DFT results

At the r²SCAN level, Sc3Nb (Pmm2) shows a fractional change in magnetic moment per fractional change in volume of 1.39 and a bulk modulus of 77.6 GPa.

According to r²SCAN, V4WMn5 (P4/mmm, #123) has a fractional change in magnetic moment per fractional change in volume of 2.29 and a bulk modulus of 103 GPa.

At the r²SCAN level, CrNi6Au (P4/mmm, #123) shows a fractional change in magnetic moment per fractional change in volume of 2.14 and a bulk modulus of 189 GPa.

According to r2SCAN+rVV10, Ba3Zn (Cmcm, #63) has a fractional change in magnetic moment per fractional change in volume of 0.29 and a bulk modulus of 10.7 GPa.